Computed values

At the r2SCAN+rVV10 level, SiMe3Cl adsorbed on hydroxylated tetragonal SrTiO3(001), SrO-ended, with 3.3 OH that bridge two Sr and 3.3 lattice OH per nm² (molecular adsorption, coverage 0.83 nm⁻²) (remark: the real surface's reconstruction is left out; the surface is metastable, as it has a lower form; at best metastable, as a reacted form is lower in r2SCAN+rVV10) shows a Q_Bader(adsorbate), net of -0.02 e and an adsorbate-induced shift of the vacuum level of -0.30 eV.

According to DFT-r2SCAN, F (interstitial) at the CSL interface between MoSi₂(110) (tetragonal) and TaN(0001) (WC prototype, N-terminated) (one impurity atom per 0.71 nm², near-coincidence match of 4:9 surface cells, in-plane rotation 0.1°, misfit accommodated by straining TaN 2.8% and 2.5%) (remark: this method missed its lab check; an idealized interface, with no sites tried inside the TaN; the fracture surfaces are metastable; the host has moments that may be an artifact) has a ΔW_sep per solute atom (Rice-Wang), solute on the MoSi₂ fracture surface, negative for embrittlement of -2.28 eV and a change in interfacial work of separation ΔW_sep per area, solute on the MoSi₂ side after fracture of -0.52 J/m².

At the PBEsol on HSE06 geometries level, a lithium substitutional on gallium paired with an interstitial fluorine atom in hexagonal gallium nitride (charge -2, spin 1/2, about Cs symmetry, nucleus: F with 1 Li at 1.76 Å, part of the defect, 2.18 Å from the atom with the most spin) (remark: in a test radical the isotropic part was over 25% off the all-electron value) shows a ¹⁹F isotropic hfc constant of 182 MHz and a ¹⁹F dipolar hyperfine coupling T (A∥ = A_iso + 2T) of 203 MHz.

At the r2SCAN+rVV10//rev-vdW-DF2 level, bond cleavage in H₂O* to yield OH* and H* on Rh(211) with an acetylacetonate adlayer of 1.7 ligands nm⁻² (1.78 nm² cell, acac: acetylacetonate) (remark: the same calculation in rev-vdW-DF2 missed its lab check on clean surfaces' barriers; any barrier to entering the layer is left out; the slab's lower magnetic state isn't used) shows an apparent activation energy relative to the gas-phase reactant of -0.07 eV.

According to HSE06//r2SCAN+rVV10, a rearranged bare (0001)-oriented beta-Si₃N₄ surface that has adsorbed 1.3 × 10¹⁴ HF molecules/cm² (A = 1.50 nm² per surface cell) has an energy of the highest occupied electronic state in the slab's upper half, with the vacuum level at zero of -6.66 eV and a local LUMO energy in the slab's upper half (vacuum level as zero) of -2.52 eV.

According to r2SCAN+rVV10, the band of the torsion of CH3 bonded to three Ru (one mode per cell) at the reacting site before the step Me* → CH2* + H* (earlier: Me is adsorbed alone) on bare Ru(0001) (1.0 nm² cell) (remark: such values missed their lab check in r2SCAN+rVV10) has a vibrational frequency in the harmonic approximation of 487 cm-1 and a harmonic band position after H → D exchange of 347 cm-1.

According to HISS, La on Hf's site next to interstitial Cu in monoclinic HfO2 [P21/c] (net spin 0 μB at charge +2 and 1 μB at charge +1, in a metastable form at charge +1) (remark: the host also self-traps holes; such values missed their lab check) has a vertical emission energy for recombination of a valence band hole with the defect in charge state +1 of 0.14 eV and a Franck-Condon photoionization energy for hole release from charge +2 of 2.50 eV.

At the rev-vdW-DF2 level, Pd substituting for one Cu atom at a depth of 2.1 Å in Cu(111) (remark: this method missed its lab check on pure metals) shows a Pd_Cu defect formation energy with chemical potentials from solid Pd and solid Cu of -0.35 eV and an energy of the impurity at this site relative to the same kind of site 4.1 Å deep (negative means more stable here) of 0.08 eV.